According to EAM (force field), Ni2Pd (space group P-3m1) has a bulk modulus K of 144 GPa. According to MACE-MPA-0 (machine-learned potential), Ni3Cd2Ga (space group #123) has a bulk modulus K of 114 GPa. According to PET-OMat-S (machine-learned potential), LiNiP (space group #62) has a bulk modulus K of 104 GPa. At the rigid-ion Morse (force field) level, Mg2GeSnO6 (space group #146) shows a bulk modulus K of 165 GPa.